Simulation summary

With r2SCAN+rVV10, we obtain for one N2 molecule in amorphous phase of Al3O3N (at one cell's bottleneck, in a ring of 5 Al, 1 N and 4 O atoms, centred 0.92 Å from the nearest atom of the undisturbed glass, closest contact N to O 2.19 Å, at the transition state) (remark: a learned potential made the glass; bonds of the glass change; for the intact gas, which may also react with the glass; the gas is partly an ion, which semilocal DFT favours; one of the path's saddles is unconfirmed, so the barrier may be too low) a highest harmonic frequency of the guest (host atoms fixed) of 2260 1/cm, a harmonic wavenumber ν̃ of the 2nd highest guest mode in a rigid glass matrix of 460 1/cm, a 3rd highest harmonic normal-mode frequency of the gas species with the glass network fixed of 390 1/cm, a 4th largest harmonic wavenumber of the guest species with the host immobilized of 280 1/cm and a 5th largest harmonic wavenumber of the guest species with the host immobilized of 240 1/cm. Calculations on one Ar atom in silicon-rich amorphous SiN:H network in which H makes up 13% of the atoms (Si52N56H16 cell) (at one cell's bottleneck, in a ring of 6 Si and 4 N atoms, centred 1.04 Å from the nearest atom of the undisturbed glass, closest contact Ar to Si 2.35 Å, at the transition state) with r2SCAN+rVV10 (remark: the glass is a bond-switching model; bonds of the glass change) yield a highest harmonic frequency of the guest (host atoms fixed) of 340 1/cm and a harmonic wavenumber ν̃ of the 2nd highest guest mode in a rigid glass matrix of 210 1/cm. With r2SCAN+rVV10, we obtain for one NH3 molecule in amorphous phase of As2Se3 (TS geometry at one supercell's bottleneck, centred 1.48 Å from the nearest atom of the empty host, with a closest H–Se contact of 2.31 Å) (remark: a learned potential made the glass; one of the path's saddles is unconfirmed, so the barrier may be too low; a lower path may be missing) a 7th largest harmonic wavenumber of the guest species with the host immobilized of 330 1/cm, a 8th largest harmonic wavenumber of the guest species with the host immobilized of 280 1/cm, a 9th largest harmonic wavenumber of the guest species with the host immobilized of 270 1/cm, a 10th largest harmonic wavenumber of the guest species with the host immobilized of 210 1/cm and a 11th largest harmonic wavenumber of the guest species with the host immobilized of 190 1/cm. Calculations on one CO2 molecule in amorphous phase of GeS2 (site of lowest insertion energy in one supercell, nearest atom of the unperturbed glass 1.25 Å from its center, tightest contact O–S 3.12 Å, thermal motion neglected) with r2SCAN+rVV10 (remark: a learned potential made the glass; a structure isn't fully relaxed) yield a 7th largest harmonic wavenumber of the guest species with the host immobilized of 80 1/cm, a 8th largest harmonic wavenumber of the guest species with the host immobilized of 60 1/cm and a 9th largest harmonic wavenumber of the guest species with the host immobilized of 40 1/cm. With r2SCAN+rVV10, we obtain for one N2 molecule in amorphous phase of Ga2O3 (site of lowest insertion energy in one supercell, nearest atom of the unperturbed glass 0.77 Å from its center, tightest contact N–O 2.48 Å, thermal motion neglected) (remark: a learned potential made the glass; bonds of the glass change) a highest harmonic frequency of the guest (host atoms fixed) of 2460 1/cm, a harmonic wavenumber ν̃ of the 2nd highest guest mode in a rigid glass matrix of 300 1/cm, a 3rd highest harmonic normal-mode frequency of the gas species with the glass network fixed of 270 1/cm, a 4th largest harmonic wavenumber of the guest species with the host immobilized of 220 1/cm, a 5th largest harmonic wavenumber of the guest species with the host immobilized of 170 1/cm and a 6th largest harmonic wavenumber of the guest species with the host immobilized of 120 1/cm. With r2SCAN+rVV10, we obtain for one Ar atom in amorphous phase of Na2Si2O5 (at one cell's bottleneck, in a ring of 2 Na, 5 Si and 7 O atoms, centred 1.3 Å from the nearest atom of the undisturbed glass, closest contact Ar to O 2.60 Å, at the transition state) (remark: a learned potential made the glass; bonds of the glass change) a highest harmonic frequency of the guest (host atoms fixed) of 260 1/cm and a harmonic wavenumber ν̃ of the 2nd highest guest mode in a rigid glass matrix of 150 1/cm. Calculations on one HF molecule in amorphous SiO2 of ordinary density, built by bond switching (at one cell's lowest site, centred 2.6 Å from the nearest atom of the undisturbed glass, closest contact H to O 1.66 Å, at rest) with r2SCAN+rVV10 (remark: the glass is a bond-switching model) yield a highest harmonic frequency of the guest (host atoms fixed) of 3490 1/cm, a harmonic wavenumber ν̃ of the 2nd highest guest mode in a rigid glass matrix of 750 1/cm, a 3rd highest harmonic normal-mode frequency of the gas species with the glass network fixed of 670 1/cm, a 4th largest harmonic wavenumber of the guest species with the host immobilized of 210 1/cm, a 5th largest harmonic wavenumber of the guest species with the host immobilized of 110 1/cm and a 6th largest harmonic wavenumber of the guest species with the host immobilized of 70 1/cm. With r2SCAN+rVV10, we obtain for one NH3 molecule in amorphous phase of GeO2 (at one cell's bottleneck, in a ring of 11 Ge and 11 O atoms, centred 1.67 Å from the nearest atom of the undisturbed glass, closest contact H to O 2.16 Å, at the transition state) (remark: a learned potential made the glass; a lower path may be missing) a highest harmonic frequency of the guest (host atoms fixed) of 3550 1/cm, a harmonic wavenumber ν̃ of the 2nd highest guest mode in a rigid glass matrix of 3540 1/cm, a 3rd highest harmonic normal-mode frequency of the gas species with the glass network fixed of 3440 1/cm, a 4th largest harmonic wavenumber of the guest species with the host immobilized of 1640 1/cm, a 5th largest harmonic wavenumber of the guest species with the host immobilized of 1630 1/cm and a 6th largest harmonic wavenumber of the guest species with the host immobilized of 1190 1/cm. Calculations on one triplet O2 molecule in amorphous phase of Sc2O3 (guest at the transition state in a single cell's bottleneck, centred 1.96 Å from the closest atom of the undisturbed network, shortest nonbonded contact O···O = 2.02 Å) with r2SCAN+rVV10 (remark: a learned potential made the glass; bonds of the glass change; the search can miss sites where the gas takes an electron or reacts; for the intact gas, which may also react with the glass; the gas is partly an ion, which semilocal DFT favours; some of the gas's spin passes to the glass; a lower path may be missing) yield a highest harmonic frequency of the guest (host atoms fixed) of 950 1/cm, a harmonic wavenumber ν̃ of the 2nd highest guest mode in a rigid glass matrix of 530 1/cm, a 3rd highest harmonic normal-mode frequency of the gas species with the glass network fixed of 430 1/cm, a 4th largest harmonic wavenumber of the guest species with the host immobilized of 350 1/cm and a 5th largest harmonic wavenumber of the guest species with the host immobilized of 330 1/cm.